formula  symmetry  theory  linear thermal expansion coefficient α<sub>a</sub> at 300 K [ppm/°C]  α<sub>b</sub> (300 K) [ppm/°C]  α<sub>c</sub>(300 K) [ppm/°C]
TiAl<sub>3</sub>  I4/mmm  r2SCAN meta-GGA  9.7  9.7  11.6
Ba<sub>2</sub>CuO<sub>3</sub>  Immm  r2SCAN meta-GGA  11.4  19.2  7.6